Computed values

reaction of adsorbed Rh(CH2CHCH2)3 with adsorbed H to give adsorbed Rh(CH2CHCH2)2 and adsorbed CH3CHCH2 on Rh(211) pre-covered with 11.2 H atoms per nm², A = 1.78 nm² by optB88-vdW//rev-vdW-DF2 (remark: the same calculation in rev-vdW-DF2 missed its lab check on clean surfaces' barriers; a lower path, on which other bonds change too, may exist; the clean surface's value is doubtful; the barrier may be too low, as DFT didn't follow the whole path; the clean surface's cell may differ in width; it binds differently on the clean surface) → transition-state destabilisation relative to the clean surface, both energies referenced to the gas (positive = less stable) 1.38 eV
reaction Ni(CH2CHCH2)(Cp)* → Ni(CH2CHCH2)* + (Cp)* on Al/Ni-terminated NiAl(110) precovered with 3.0 (Cp) per nm², A = 1.64 nm² by optB88-vdW//rev-vdW-DF2 (remark: the same calculation in rev-vdW-DF2 missed its lab check on clean surfaces' barriers; the barrier may be too high, as the path starts above the reactants' lowest state; DFT didn't follow the whole path; the clean surface's cell may differ in width; the clean surface's value is doubtful) → transition-state destabilisation relative to the clean surface, both energies referenced to the gas (positive = less stable) 0.87 eV
surface reaction CH3OH* → CH3* + OH* on Ir(211) precovered with 1.6 (EtCp)/nm², A = 1.82 nm² by RPBE//rev-vdW-DF2 (remark: the clean surface's cell may differ in width) → transition-state destabilisation relative to the clean surface, both energies referenced to the gas (positive = less stable) 0.19 eV
reaction Mo(CH2CHCH2)Cp(CO)2* + H* → MoCp(CO)2* + CH3CHCH2* on Mo(321) precovered with 10.8 H per nm², A = 1.67 nm² by r²SCAN+rVV10//rev-vdW-DF2 (remark: the same calculation in rev-vdW-DF2 missed its lab check on clean surfaces' barriers; the clean surface's value is doubtful; the barrier may be too low, as DFT didn't follow the whole path; the clean surface was searched harder than the layer; the clean surface's cell may differ in width; it binds differently on the clean surface) → transition-state destabilisation relative to the clean surface, both energies referenced to the gas (positive = less stable) 2.67 eV